orthorhombic Sn15HgS16 [Cmc21] by r2SCAN+rVV10 → net moment 0.00 μB/atom